Calculated properties

AM05 gives Pt4Hf (#87) (same cell size and shape as VPt4) a density of states within about 0.2 eV of the Fermi level of 0.920 states/eV per atom.